First-principles data

(0001)-oriented β-Si3N4 with surface concentrations of 6.0 × 10¹⁴ NH2/cm² and 6.0 × 10¹⁴ NH/cm², N atom (in H4NSi; bonded to 2 H and Si; accepting an H bond from N) of the adsorbed product of the step N-SiH2I* + NH3 → N-SiH2(NH2)* + HI (earlier: SiH2I2 binds at N-H and loses I as HI), adsorbed at an areal density of 0.67/nm² by r2SCAN+rVV10 (remark: the product may have lower forms) => N-H bond distance 1.01 angstrom, N-Si bond distance 1.73 angstrom, r(H···A) as hydrogen-bond acceptor from N–H 2.28 angstrom, height relative to the topmost heavy atom of the surface before adsorption 2.2 angstrom
low-cristobalite SiO2 (101) facet terminated by single silanols at 4.9/nm², N atom (in Cl3H3MoN2; bonded to H, N and Mo) of the adsorbed product of the step O-MoCl4* + N2H4 → O-MoCl3(NHNH2)* + HCl (earlier: MoCl5 binds at O-H and loses Cl as HCl), adsorbed at an areal density of 0.61/nm² by r2SCAN+rVV10 (remark: the product may have lower forms) => N-H bond distance 1.02 angstrom, bonded N–N distance 1.33 angstrom, N-Mo bond distance 1.97 angstrom, height relative to the topmost heavy atom of the surface before adsorption 1.1 angstrom